Computed values

Ir(111) (clean surface), surface Ir atom (bonded to H and 9 Ir; level with the adsorbate-free surface's top heavy atom; one of 2 alike) beside the adsorbed product of the step AlHMe2 → AlMe2* + H*, surface coverage 0.98 nm⁻²
functional: r2SCAN on r2SCAN+rVV10 geometries
remark: the product may have lower forms
ground-state Bader charge of Ir: -0.04 e
Q_Bader of Ir (final state, incl. core-hole charge): -0.19 e